SiO2/4H-SiC (polar faces), C dangling bond (backed by three Si, a C adatom over a second-layer C) with N in place of the C (charge +2; 0.1 Å into the 4H-SiC from the interface at the Si face (0001) of 4H-SiC; nearest its centre are N at 0.0 Å, C at 1.6 Å and Si at 1.9 Å) in a stack by PBEsol on HSE06 geometries (remark: atoms' shifts narrowly missed their lab check; one small model of the interface) → initial-state C 1s XPS shift produced by the defect at a single atomic site 1.6 Å from its center 3.57 eV, defect-induced initial-state Si 2p binding-energy shift averaged over 2 atoms 1.9 Å from the defect center 2.08 eV, initial-state Si 2p XPS shift produced by the defect at a single atomic site 2.0 Å from its center 2.04 eV, defect-induced initial-state C 1s binding-energy shift averaged over 6 atoms 3.3 Å from the defect center 1.19 eV, initial-state O 1s XPS shift produced by the defect at a single atomic site 3.4 Å from its center 0.85 eV, initial-state Si 2p XPS shift produced by the defect at a single atomic site 3.5 Å from its center 2.07 eV